Computed values

| formula | space group | method | electronic part of the relative permittivity at the r²SCAN level |
|---|---|---|---|
| Mg7SiN6 | Ibam | r2SCAN | 4.84 |
| CuAu-I ordered In₀.₅Ga₀.₅As | - | r2SCAN | 12.61 |
| ordered Mg₀.₇₅Zn₀.₂₅S | P4̄3m | r2SCAN | 4.13 |
| MgCd2O3 | Cmc21 | r2SCAN | 4.28 |
| Mg₂BaSb₂O₈ | R3̄ | r2SCAN | 3.34 |
| Na2ZrS3 | C2/m | r2SCAN | 5.52 |
| In₂Bi₂Se₅ | P3̄m1 | r2SCAN | 11.26 |
| CoC₆N₆H₃ | P3̄1m | r2SCAN | 2.94 |
| CoSbS | P2₁3 | r2SCAN | 20.73 |
| SiTeS | P21/c | r2SCAN | 6.18 |
| HfLaSbO₆ | P312 | r2SCAN | 3.81 |
| Ga₂HgSe₃ | P2₁/m | r2SCAN | 5.14 |
| AlLa₅Si₂O₁₃ | Pm | r2SCAN | 3.69 |
| ordered Mg₂.₅Zn₀.₅N₂ | Pmmn | r2SCAN | 5.29 |
| VSbO4 | Pnna | r2SCAN | 6.64 |
| GaGeI | Cmcm | r2SCAN | 9.31 |
| ordered Mg₀.₅Hg₀.₂₅Cd₀.₂₅S | I4̄2m | r2SCAN | 5.01 |
| In₂CdSe₂S₂ | P4̄2m | r2SCAN | 6.16 |
| Cd₃CaSe₄ | P4̄3m | r2SCAN | 5.55 |
| Ba₃P₆O₆N₈ | P3̄ | r2SCAN | 3.55 |
| SnCdK₂O₄ | C2 | r2SCAN | 3.30 |
| PdMgF₆ | Fm3̄m | r2SCAN | 2.39 |
| CdZn4O5 | P3m1 | r2SCAN | 5.54 |
| Sr₃As₄ | Fdd2 | r2SCAN | 9.56 |